Computed values

| Compound | Symmetry | Case | Functional | Remark | Result |
|---|---|---|---|---|---|
| HfSiO4 (hafnium silicate) | I41/amd | diffusion of the N(O)-V(O) complex, path: the lowest for long-range travel along one line, charge -1 | DFT (PBEsol) | a rival form or path lies close; not checked against measurements | pressure derivative of the migration barrier, dE_m/dP 4.4 Å^3; slope of migration energy vs. tensile biaxial strain in the (001) plane -74 meV/%; lower limit over orientations of the slope of hopping barrier versus tensile strain, uniaxial loading along [100] -49 meV/%; max. dE_m/dε over orientations (uniaxial stress ∥ [100], tensile ε > 0) -20 meV/% |
| zinc-blende indium phosphide | F-43m | diffusion of the Be(In)-V(In) complex, path: the lowest for long-range travel, charge -4 | HSE06 hybrid DFT | the pair may not be bound; the same calculation in r2SCAN missed its lab check | pressure derivative of the migration barrier, dE_m/dP 9.1 Å^3; strain derivative of the migration barrier for biaxial strain in the (001) plane (tensile positive), minimum over orientations -60 meV/%; strain derivative of the migration barrier for biaxial strain in the (001) plane (tensile positive), maximum over orientations 11 meV/%; lower limit over orientations of the slope of hopping barrier versus tensile strain, uniaxial loading along [110] -49 meV/%; max. dE_m/dε over orientations (uniaxial stress ∥ [110], tensile ε > 0) 36 meV/% |
| rutile GeO2 | P42/mnm | Zr migration by the vacancy mechanism, path: the lowest for long-range travel along one line, on Ge's site, paired with a vacancy of Ge, charge -4 | DFT (PBEsol) | a rival form or path lies close; not checked against measurements | pressure derivative of the migration barrier, dE_m/dP 0.3 Å^3; slope of migration energy vs. tensile biaxial strain in the (001) plane 109 meV/%; lower limit over orientations of the slope of hopping barrier versus tensile strain, uniaxial loading along [100] -26 meV/%; max. dE_m/dε over orientations (uniaxial stress ∥ [100], tensile ε > 0) 80 meV/% |
| rock-salt tantalum carbide | - | diffusion of the Au(Ta)-V(Ta) complex, path: the lowest for long-range travel | RPBE | a rival form or path lies close; not checked against measurements | pressure derivative of the migration barrier, dE_m/dP 3.5 Å^3; strain derivative of the migration barrier for biaxial strain in the (001) plane (tensile positive), minimum over orientations -162 meV/%; strain derivative of the migration barrier for biaxial strain in the (001) plane (tensile positive), maximum over orientations -54 meV/%; lower limit over orientations of the slope of hopping barrier versus tensile strain, uniaxial loading along [100] -94 meV/%; max. dE_m/dε over orientations (uniaxial stress ∥ [100], tensile ε > 0) -2 meV/% |
| hexagonal La2O3 | P-3m1 | Ca migration by the vacancy mechanism, path: the lowest for long-range travel within one plane, on La's site, paired with a vacancy of La, charge -4 | DFT (PBEsol) | the pair may not be bound; a rival form or path lies close; not checked against measurements | pressure derivative of the migration barrier, dE_m/dP 9.6 Å^3; slope of migration energy vs. tensile biaxial strain in the (001) plane -85 meV/%; lower limit over orientations of the slope of hopping barrier versus tensile strain, uniaxial loading along [100] -97 meV/%; max. dE_m/dε over orientations (uniaxial stress ∥ [100], tensile ε > 0) 129 meV/% |
| c-boron nitride | - | interstitial K diffusion, path: the lowest for long-range travel, charge +1 | HSE06 hybrid DFT | a rival form or path lies close; not checked against measurements | pressure derivative of the migration barrier, dE_m/dP 2.2 Å^3; strain derivative of the migration barrier for biaxial strain in the (001) plane (tensile positive), minimum over orientations -123 meV/%; strain derivative of the migration barrier for biaxial strain in the (001) plane (tensile positive), maximum over orientations -14 meV/%; lower limit over orientations of the slope of hopping barrier versus tensile strain, uniaxial loading along [110] -254 meV/%; max. dE_m/dε over orientations (uniaxial stress ∥ [110], tensile ε > 0) 181 meV/% |
| 3C-silver | - | diffusion of the Ga(Ag)-V(Ag) complex, path: the lowest for long-range travel | RPBE | the same calculation in PBEsol missed its lab check | pressure derivative of the migration barrier, dE_m/dP 3.1 Å^3; strain derivative of the migration barrier for biaxial strain in the (111) plane (tensile positive), minimum over orientations -21 meV/%; strain derivative of the migration barrier for biaxial strain in the (111) plane (tensile positive), maximum over orientations -3 meV/%; lower limit over orientations of the slope of hopping barrier versus tensile strain, uniaxial loading along [100] -37 meV/%; max. dE_m/dε over orientations (uniaxial stress ∥ [100], tensile ε > 0) 15 meV/% |
| rhombohedral perovskite lanthanum aluminate | - | interstitial As diffusion, path: the lowest for long-range travel, charge -1 | r2SCAN meta-GGA | rough, as the host's stress is far from linear; depends on the cell's size; a rival form or path lies close; not checked against measurements | pressure derivative of the migration barrier, dE_m/dP 7.5 Å^3; slope of migration energy vs. tensile biaxial strain in the (001) plane -114 meV/%; lower limit over orientations of the slope of hopping barrier versus tensile strain, uniaxial loading along [100] -136 meV/%; max. dE_m/dε over orientations (uniaxial stress ∥ [100], tensile ε > 0) 32 meV/% |
| wurtzite beryllium oxide | P63mc | interstitial Ge diffusion, path: the lowest for long-range travel within one plane, charge 0 | DFT (PBEsol) | a rival form or path lies close; not checked against measurements | pressure derivative of the migration barrier, dE_m/dP 3.5 Å^3; slope of migration energy vs. tensile biaxial strain in the (001) plane -278 meV/%; lower limit over orientations of the slope of hopping barrier versus tensile strain, uniaxial loading along [100] -128 meV/%; max. dE_m/dε over orientations (uniaxial stress ∥ [100], tensile ε > 0) -91 meV/% |
| B1 zirconium nitride | - | diffusion of the Pd(Zr)-V(Zr) complex, path: the lowest for long-range travel | r2SCAN meta-GGA | a rival form or path lies close; not checked against measurements | pressure derivative of the migration barrier, dE_m/dP 3.9 Å^3; strain derivative of the migration barrier for biaxial strain in the (001) plane (tensile positive), minimum over orientations -140 meV/%; strain derivative of the migration barrier for biaxial strain in the (001) plane (tensile positive), maximum over orientations -79 meV/%; lower limit over orientations of the slope of hopping barrier versus tensile strain, uniaxial loading along [100] -58 meV/%; max. dE_m/dε over orientations (uniaxial stress ∥ [100], tensile ε > 0) -10 meV/% |
| zinc-blende AlAs | F-43m | C migration by the interstitial mechanism, path: the lowest for long-range travel, charge -2 | DFT (PBEsol) | a rival form or path lies close; not checked against measurements | pressure derivative of the migration barrier, dE_m/dP 7.3 Å^3; strain derivative of the migration barrier for biaxial strain in the (001) plane (tensile positive), minimum over orientations -43 meV/%; strain derivative of the migration barrier for biaxial strain in the (001) plane (tensile positive), maximum over orientations -25 meV/%; lower limit over orientations of the slope of hopping barrier versus tensile strain, uniaxial loading along [110] -31 meV/%; max. dE_m/dε over orientations (uniaxial stress ∥ [110], tensile ε > 0) -4 meV/% |
| wurtzite ZnO | P63mc | Br migration by the interstitial mechanism, path: the lowest for long-range travel, charge -1 | HSE06 hybrid DFT | a rival form or path lies close; not checked against measurements | pressure derivative of the migration barrier, dE_m/dP -5.4 Å^3; slope of migration energy vs. tensile biaxial strain in the (001) plane -35 meV/%; lower limit over orientations of the slope of hopping barrier versus tensile strain, uniaxial loading along [100] -28 meV/%; max. dE_m/dε over orientations (uniaxial stress ∥ [100], tensile ε > 0) 21 meV/% |